First-principles data

At the RPBE//rev-vdW-DF2 level, the surface reaction Al(Me-amd)(C2H5)(ads) → Al(Me-amd)(ads) + C2H5(ads) on RhAl(110) (Al/Rh termination) (Me-amd: N,N'-dimethylacetamidinate) (remark: this method puts whole depositions too far uphill) shows a reaction energy with each species adsorbed separately of -0.27 eV.